The (Zr<sub>Al</sub> + V<sub>Al</sub>) complex in wurtzite aluminum nitride [P6<sub>3</sub>mc] (charge 0, spin 1, about Cs symmetry, nucleus: Al with 4 N at 1.87 to 1.89 Å, 1.89 Å from the atom with the most spin, mean of 2 alike) was studied in r²SCAN on HSE06 geometries, where its ²⁷Al C<sub>Q</sub> equals 3.79 MHz and its net spin within the atom's Voronoi cell equals 0.001 electrons.
Within PBEsol on HSE06 geometries, Rh<sub>Al</sub> in corundum (alumina) (charge +1, spin 1/2, about C1 symmetry, nucleus: Al with 6 O at 1.82 to 2.05 Å, 2.7 Å from the atom with the most spin) is found to have a ²⁷Al C<sub>Q</sub> of 6.32 MHz and a net spin within the atom's Voronoi cell of 0.003 electrons.